Calculated properties

BaY2O3 (barium yttrium oxide) in No. 12 was studied in DFT-PBEsol, where its D_calc equals 6.538 g/cm³, its average nearest-neighbor distance equals 2.396 Å, its lattice parameter along the a axis equals 6.020 Å, its lattice constant b equals 3.471 Å, its c-axis length equals 8.827 Å and its β (conventional cell) equals 90.04 °.